At the r2SCAN+rVV10 level, In7GaP8 in F-43m shows a dω_max/dP of 5.9 cm-1/GPa, a mode Grüneisen parameter γ of the highest optical phonon of 1.24, a smallest Gruneisen parameter of phonon modes at 50 cm-1 and above of -1.9 and a bulk modulus of elasticity of 72 GPa.

At the r2SCAN level, BiPtAlO6 in P-31c (at 300 K) shows a phonon frequency below which 50% of the heat is carried of 70 cm^-1 and a phonon frequency below which 90% of the heat is carried of 132 cm^-1.

According to r2SCAN, CdP2 in I4122 (at 300 K) has a cubic anharmonic force as a percentage of the harmonic force at classical thermal displacements of 16, a percent of heat-carrying phonon scattering due to four-phonon processes of 8 and a 100 × κ_C/(κ_P + κ_C) of 1.

At the r2SCAN+U and HSE06 level, epsilon-Fe2O3 shows a C44 of 67.4 GPa, a C55 of 50.9 GPa and a C66 of 81.4 GPa.

At the r2SCAN level, AgIrAsO6 in P-31c shows a percentage change in lattice constant a for a volume change of 1% of 0.07 and an axial strain ε_c (%) at a volume strain of 1% of 0.87.

At the r2SCAN level, SrP3 in C2/m shows a V/N of 22.4 Å^3/atom.

According to r2SCAN, CuMg3O4 in Pm-3m has a Raman efficiency dS/dΩ of the most intense line of 0 ×10⁻⁹ per cm per sr and a sum of the scattering efficiencies of all Raman lines of 0 ×10⁻⁹ per cm per sr.

At the r2SCAN level, Ca2BiVO6 in Cmc2_1 shows a Fröhlich polaron coupling constant for holes of 7.75 and an average longitudinal optical (LO) phonon energy of 54 meV.